First-principles data

Hf(0001) on Cu2CdGeTe4(103) by r²SCAN+rVV10 (remark: this method failed a lab check: work of separation) -> work of separation 2.57 J/m²
Ru7B3(0001) deposited on Bi2Se3(0001) by r²SCAN+rVV10 with HSE06 band edges (remark: this method failed a lab check: a barrier's change between two metals on one substrate) -> barrier height Φ_Bp 0.87 eV
Au3In/AlGaN2(0001) metal-semiconductor junction by r²SCAN with HSE06 band edges (remark: this method failed its lab check) -> barrier height Φ_Bn 1.72 eV, barrier height Φ_Bp 2.47 eV
YIn/O-terminated diamond(100) metal-semiconductor junction by r2SCAN -> specific interface energy γ_i -7.10 J/m²
TiN(100) on Al4C3(0001) by r²SCAN+rVV10 (remark: this method failed a lab check: work of separation) -> work of separation 1.34 J/m²
Pnma Ru2Si(001) on Pm-3m YPt3(100) by r²SCAN+rVV10 -> work of separation 3.96 J/m², minimum interfacial distance 2.28 Å, Φ(Ru2Si) − Φ(YPt3) -0.70 eV
ScSb/β-Ga2O3(001) metal-semiconductor junction by r2SCAN -> specific interface energy γ_i -2.11 J/m²
R-3m LiPb(10-11) on Pnma PtSi(100) by r²SCAN+rVV10 -> work of separation 2.01 J/m², minimum interfacial distance 2.50 Å, Φ(LiPb) − Φ(PtSi) -2.34 eV
GdB2 on SiGe(001) by r2SCAN -> specific interface energy γ_i 0.70 J/m²
Fd-3m Ge(110) on I-42d CuInS2(110) by HSE06 (remark: not checked against measurements) -> valence band offset E_v(Ge) − E_v(CuInS2) 1.06 eV, conduction band offset E_c(Ge) − E_c(CuInS2) 0.58 eV
PtGe2/InP(100) metal-semiconductor junction by r²SCAN with HSE06 band edges (remark: this method failed a lab check: a barrier's change between two contacts on one III–V crystal; this method failed a lab check: a barrier's change between two nitrides or other such compounds on Si or Ge) -> barrier height Φ_Bn 0.59 eV, barrier height Φ_Bp 0.75 eV
MgEr/SiGe(100) metal-semiconductor junction by r²SCAN with HSE06 band edges (remark: this method failed its lab check; 4f levels left out) -> barrier height Φ_Bn 0.26 eV, barrier height Φ_Bp 0.78 eV
As_Si substitutional defect at the Si(001)-SiO2 interface, graded-interface model, incorporated dose: 1.69x10^14 at/cm2 by HSE06 (remark: a nearly equal site gives another shift; an idealized interface; this method failed its lab check) -> energy of segregation from the silicon interior to the interface 0.00 eV
Ga2AsP(100) [zincblende (110)]/cubic ZnS(110) junction by r²SCAN+rVV10 with HSE06 band edges (remark: not checked against measurements) -> valence band offset E_v(Ga2AsP) − E_v(ZnS) 1.46 eV, conduction band offset E_c(Ga2AsP) − E_c(ZnS) -0.18 eV
GaAs(110) on tetragonal GeO2(110) by r²SCAN+rVV10 -> work of separation 0.64 J/m², minimum interfacial distance 1.93 Å, interface dipole (ID) -1.56 eV
Cu(001) on YAlO3(100) (orthorhombic perovskite structure) by r²SCAN+rVV10 -> separation between the metal and substrate slabs 1.89 Å